Computed values

According to LDA, orthorhombic La$_2$SeSF$_2$ [#44] (remark: doubtful: it includes the strain energy of another functional's geometry) has a mixing energy relative to LaSF and LaSeF in the P$\bar{6}$m2 structure of 6.787 meV/atom.